First-principles data

hexagonal GaN, (Be_Ga + Be_Ga) complex, charge -1, spin 1/2, about Cs symmetry, nucleus: Ga with 4 N at 1.93 to 1.96 Å, 1.94 Å from the atom with the most spin, mean of 2 alike / DD-PBE0 on HSE06 geometries / ⁶⁹Ga quadrupole coupling constant: 11.0 MHz / spin density integrated over the atom's Voronoi cell: -0.004 electrons